DFT results

Crystal & Space group & System & Method & Remark & Result & experiment \\
\hline
hexagonal tungsten molybdenum carbide WMo$_2$C$_3$ & P-6m2 & - & DFT (PBE) & - & mass per unit volume 10.93 g/cm^3; mean distance to the closest neighbouring atom 2.199 Å; unit-cell parameter a 2.917 Å; unit-cell parameter c 16.99 Å; average of the 6 shortest interatomic distances from the W site 2.204 Å & - \\
cubic cesium bismuth oxide CsBiO$_3$ & Pm-3m & uniaxial [001] strain of -0.8% & DFT (PBEsol) & - & mass per unit volume 7.957 g/cm^3; mean distance to the closest neighbouring atom 2.342 Å; shortest Bi–neighbor distance in the first coordination shell 2.153 Å; maximum first-shell Bi–neighbour separation r$_{max}$ 2.173 Å; mean lateral strain ε$_{lat}$ 0.123 % & - \\
trigonal GaAlNSb & P3m1 & - & DFT (PBE) & - & mass per unit volume 5.333 g/cm^3; mean distance to the closest neighbouring atom 2.277 Å; unit-cell parameter a 3.157 Å; unit-cell parameter c 16.77 Å; average of the 4 shortest interatomic distances from the Sb site 3.071 Å & - \\
PVC2 & P63mc & - & PBE+D3(BJ) & - & mass per unit volume 4.279 g/cm^3; mean distance to the closest neighbouring atom 1.828 Å; unit-cell parameter a 2.932 Å; unit-cell parameter c 11.04 Å; average of the 3 shortest interatomic distances from the P site 1.806 Å & - \\
rhombohedral indium gallium arsenide InGaAs$_2$ & R-3m & - & DFT (PBEsol) & - & mass per unit volume 6.738 g/cm^3; mean distance to the closest neighbouring atom 2.702 Å; unit-cell parameter a 3.881 Å; unit-cell parameter c 18.96 Å; average of the 6 shortest interatomic distances from the As site 2.744 Å & - \\
V3Al2N & P4132 & +2% biaxial strain in the (001) plane & r2SCAN meta-GGA & - & mass per unit volume 4.984 g/cm^3; mean distance to the closest neighbouring atom 2.199 Å; shortest Al–neighbor distance in the first coordination shell 2.462 Å; maximum first-shell Al–neighbour separation r$_{max}$ 2.872 Å; strain perpendicular to the (001) plane -1.293 % & - \\
KNaGeF6 & F-43m & -1% biaxial strain in the (001) plane & DFT (PBE) & - & mass per unit volume 2.938 g/cm^3; mean distance to the closest neighbouring atom 2.002 Å; shortest Na–neighbor distance in the first coordination shell 2.272 Å; maximum first-shell Na–neighbour separation r$_{max}$ 2.336 Å; strain perpendicular to the (001) plane 0.653 % & - \\
MnCo2O4 & I41/amd & - & DFT-LDA & - & mass per unit volume 6.185 g/cm^3; mean distance to the closest neighbouring atom 1.896 Å; unit-cell parameter a 5.645 Å; unit-cell parameter c 7.981 Å; average of the 6 shortest interatomic distances from the Co site 1.892 Å & - \\
NaCl-type MnTe & - & - & DFT (PBE) & not the ground state & mass per unit volume 6.409 g/cm^3; mean distance to the closest neighbouring atom 2.870 Å; unit-cell parameter a 5.740 Å; average of the 6 shortest interatomic distances from the Mn site 2.870 Å & a = 6.03 Å (B1, high-temperature modification, stable above 1040 C); MnTe (hexagonal, P63/mmc): density = 6 g/cm³ (298 K) \\
rhombohedral indium gallium aluminum antimonide In$_2$GaAl$_2$Sb$_5$ & R3m & - & DFT (PBEsol) & - & mass per unit volume 5.125 g/cm^3; mean distance to the closest neighbouring atom 2.689 Å; unit-cell parameter a 4.451 Å; unit-cell parameter c 54.50 Å; average of the 4 shortest interatomic distances from the Sb site 2.727 Å & - \\
KAgWCl6 & F-43m & - & DFT (PBEsol) & - & mass per unit volume 4.217 g/cm^3; mean distance to the closest neighbouring atom 2.561 Å; unit-cell parameter a 9.495 Å; average of the 12 shortest interatomic distances from the Ag site 3.357 Å & - \\
Zn2ZrTiO6 & R3 & - & DFT (PBE) & - & mass per unit volume 5.348 g/cm^3; mean distance to the closest neighbouring atom 1.981 Å; unit-cell parameter a 5.278 Å; unit-cell parameter c 14.12 Å; average of the 6 shortest interatomic distances from the Zn site 2.179 Å & - \\
CdP2 & Pa-3 & - & r2SCAN meta-GGA & - & mass per unit volume 4.486 g/cm^3; mean distance to the closest neighbouring atom 2.267 Å; unit-cell parameter a 6.368 Å; smallest separation between any cadmium atom and another atom 2.726 Å & CdP2 (α, Pna21): density = 4.19 g/cm³ (single crystal, directly measured density) \\
trigonal niobium cobalt nickel silicide Nb$_3$Co$_2$NiSi$_3$ & P3m1 & - & DFT (PBE) & - & mass per unit volume 6.553 g/cm^3; mean distance to the closest neighbouring atom 2.392 Å; unit-cell parameter a 3.941 Å; unit-cell parameter c 10.16 Å; average of the 10 shortest interatomic distances from the Nb site 2.734 Å & - \\
tetragonal scandium cobalt nickel oxide Sc$_2$CoNiO$_6$ & P4mm & - & DFT (PBEsol) & - & mass per unit volume 4.789 g/cm^3; mean distance to the closest neighbouring atom 1.892 Å; unit-cell parameter a 3.515 Å; unit-cell parameter c 8.518 Å; first-shell ⟨d⟩ at the Sc site 2.278 Å & - \\
rhombohedral gold gallium telluride AuGaTe$_2$ & R-3m & - & DFT (PBE) & - & mass per unit volume 8.706 g/cm^3; mean distance to the closest neighbouring atom 2.916 Å; unit-cell parameter a 4.143 Å; unit-cell parameter c 20.09 Å; average of the 6 shortest interatomic distances from the Au site 2.912 Å & - \\
monoclinic mercury magnesium sulfide HgMg$_3$S$_4$ & Cm & - & DFT (PBE) & - & mass per unit volume 3.479 g/cm^3; mean distance to the closest neighbouring atom 2.480 Å; unit-cell parameter a 15.00 Å; unit-cell edge length b 4.101 Å; unit-cell parameter c 7.064 Å; β (conventional cell) 118.0 ° & - \\
cubic aluminum nitride AlN & F-43m & - & r2SCAN meta-GGA & - & mass per unit volume 3.268 g/cm^3; mean distance to the closest neighbouring atom 1.891 Å; unit-cell parameter a 4.367 Å; average of the 4 shortest interatomic distances from the N site 1.891 Å & a = 4.37 Å (zincblende); AlN (hexagonal, P63mc): density = 3.2 g/cm³ \\
tetragonal Ga$_4$PSb$_3$ & P-4m2 & - & DFT (PBEsol) & - & mass per unit volume 5.341 g/cm^3; mean distance to the closest neighbouring atom 2.554 Å; unit-cell parameter a 4.208 Å; unit-cell parameter c 11.85 Å; average of the 4 shortest interatomic distances from the Ga site 2.576 Å & - \\
WRuN2 & Cc & - & DFT (PBEsol) & - & mass per unit volume 12.54 g/cm^3; mean distance to the closest neighbouring atom 2.030 Å; unit-cell parameter a 6.121 Å; unit-cell edge length b 9.783 Å; unit-cell parameter c 5.653 Å; β (conventional cell) 101.6 ° & - \\
orthorhombic tantalum sulfide Ta$_2$S$_5$ & Cmmm & - & r2SCAN meta-GGA & - & mass per unit volume 5.038 g/cm^3; mean distance to the closest neighbouring atom 2.382 Å; unit-cell parameter a 4.884 Å; unit-cell edge length b 14.87 Å; unit-cell parameter c 4.740 Å; first-shell ⟨d⟩ at the S site 2.421 Å & - \\
tetragonal K-Cd-Bi compound KCdBi & P4/nmm & - & DFT (PBEsol) & - & mass per unit volume 6.054 g/cm^3; mean distance to the closest neighbouring atom 3.213 Å; unit-cell parameter a 4.875 Å; unit-cell parameter c 8.322 Å; average of the 4 shortest interatomic distances from the Cd site 3.027 Å & - \\
hexagonal chromium tungsten nitride CrWN$_2$ & P-6m2 & - & DFT (PBEsol) & - & mass per unit volume 12.01 g/cm^3; mean distance to the closest neighbouring atom 2.090 Å & - \\
monoclinic Pb$_2$SSe & C2/c & - & DFT-LDA & - & mass per unit volume 8.279 g/cm^3; mean distance to the closest neighbouring atom 2.955 Å; unit-cell parameter a 14.57 Å; unit-cell edge length b 8.411 Å; unit-cell parameter c 7.292 Å; β (conventional cell) 109.4 ° & - \\
orthorhombic titanium tantalum cobalt germanide Ti$_2$TaCo$_3$Ge$_3$ & Amm2 & - & DFT (PBE) & - & mass per unit volume 8.918 g/cm^3; mean distance to the closest neighbouring atom 2.465 Å; unit-cell parameter a 3.727 Å; unit-cell edge length b 10.77 Å; unit-cell parameter c 6.229 Å; first-shell ⟨d⟩ at the Co site 2.647 Å & - \\
hexagonal nickel indium germanide Ni$_4$InGe & P-6m2 & - & DFT (PBE) & - & mass per unit volume 8.947 g/cm^3; mean distance to the closest neighbouring atom 2.445 Å; unit-cell parameter a 4.183 Å; unit-cell parameter c 5.170 Å; first-shell ⟨d⟩ at the Ni site 2.613 Å & - \\
cubic calcium tin zirconium oxide Ca$_2$SnZrO$_6$ & Fm-3m & - & r2SCAN meta-GGA & - & mass per unit volume 4.781 g/cm^3; mean distance to the closest neighbouring atom 2.190 Å; unit-cell parameter a 8.125 Å; average of the 12 shortest interatomic distances from the Ca site 2.873 Å & - \\
monoclinic thallium gold oxide TlAu$_7$O$_4$ & C2/m & - & DFT (PBE) & - & mass per unit volume 11.55 g/cm^3; mean distance to the closest neighbouring atom 2.104 Å; unit-cell parameter a 7.091 Å; unit-cell edge length b 6.655 Å; unit-cell parameter c 10.18 Å; β (conventional cell) 99.67 ° & - \\
monoclinic sodium cobalt oxide NaCoO$_2$ & C2/m & - & DFT (PBE) & - & mass per unit volume 4.472 g/cm^3; mean distance to the closest neighbouring atom 2.003 Å; unit-cell parameter a 5.667 Å; unit-cell edge length b 2.842 Å; unit-cell parameter c 5.739 Å; β (conventional cell) 113.8 ° & - \\
W7CrN8 & P3m1 & - & DFT (PBEsol) & - & mass per unit volume 15.42 g/cm^3; mean distance to the closest neighbouring atom 2.118 Å; unit-cell parameter a 5.642 Å; unit-cell parameter c 5.668 Å; average of the 6 shortest interatomic distances from the W site 2.166 Å & - \\
B8 MgTe & - & - & DFT (PBE) & - & mass per unit volume 4.732 g/cm^3; mean distance to the closest neighbouring atom 2.987 Å; unit-cell parameter a 4.232 Å; unit-cell parameter c 6.875 Å; smallest separation between any magnesium atom and another atom 2.987 Å & MgTe (wurtzite, P63mc): density = 3.85 g/cm³ \\
ordered PbS0.25Se0.25Te0.5 & Pm, #6 & - & rev-vdW-DF2 & - & mass per unit volume 7.833 g/cm^3; mean distance to the closest neighbouring atom 3.026 Å; unit-cell parameter a 4.521 Å; unit-cell edge length b 4.451 Å; unit-cell parameter c 12.59 Å; β (conventional cell) 90.14 ° & - \\